At the r2SCAN+rVV10 level, In4HfTe4 (space group R-3) shows a shortest Hf–Te bond length of 2.86 Å and a shortest In–Te bond length of 3.09 Å.